optB88-vdW predicts that the (100) surface plane of orthorhombic LiInS<sub>2</sub> (lithium indium sulfide) in Pna2<sub>1</sub> (10.3 Å thick film) (remark: doubtful: it includes the strain energy of another functional's geometry) has a specific surface energy of 0.65 J/m^2.
LAK predicts that the (001) surface of Pb2CdS3 in Immm (12.1 Å film) (remark: doubtful: it includes the strain energy of another functional's geometry) has a specific surface energy of 0.30 J/m^2.